Calculated properties

Calculations on MgTi2Mo (space group P4/mmm) with HSE06 yield a stiffness matrix element C13 of 66.07 GPa, a stiffness matrix element C33 of 102.5 GPa, a stiffness matrix element C44 of 7.44 GPa, a ν_VRH of 0.391, a longitudinal sound velocity v_l (polycrystalline) of 5.105 km s⁻¹ and a transverse acoustic velocity v_T in polycrystalline form of 2.157 km s⁻¹.

With r2SCAN+D3(BJ), we obtain for HgNO2 (space group P21/c, #14) (at 1.5 GPa) a mean atomic volume of 15 A^3/atom.

With HSE06, we obtain for MgAg2SnTe4 (space group I-4) an E_form of -0.4 eV per atom.

Calculations on Lu3AgO6 (space group P2/m) with PBEsol yield a min. optical phonon freq. at Γ (imag. as negative) of -151.1 cm⁻¹.

With r2SCAN, we obtain for Zr4CN3 (space group R-3m, #166) (at 3 GPa) a density of states within about 0.2 eV of the Fermi energy of 0.292 states/eV per atom.

With PET-MAD-S 1.6 (machine-learned potential), we obtain for LaYCu2Si2 (space group P-3m1, #164) a bulk modulus K of 82 GPa.

Calculations on LaFeNiSi2 (space group I-4m2, #119) with MACE-MPA-0 (machine-learned potential) yield a min. optical phonon freq. at Γ (imag. as negative) of 127.0 cm⁻¹.

With SOGGA, we obtain for FePt2Hg (space group P4/mmm) (on the lattice of FePt2Zn) a density of states within about 0.2 eV of the Fermi energy of 0.533 states/eV per atom, a Fermi-surface average of v_F of 5.344 10⁵ m/s, a spin polarization near the Fermi level of -41.87 % and a highest spin moment of any atom of 2.777 μB.